First-principles data

| Crystal | System | Method | E_vac − E_VBM [eV] |
|---|---|---|---|
| barium palladium sulfide BaPdS2 | (110)-cut slab, ~11 Å thick | GGA-PBEsol | 3.37 |